- V2N (P-31m), dissolved Cu, rich limits set by the pure elements or spontaneous vacancies, ignoring other compounds: optB86b-vdW on r²SCAN geometries (remark: the same calculation in r2SCAN missed its lab check) equilibrium activation energy of diffusion by V vacancies, from its most stable site (V-rich) 5.27 eV, equilibrium activation energy of diffusion by V vacancies, from its most stable site (N-rich) 3.62 eV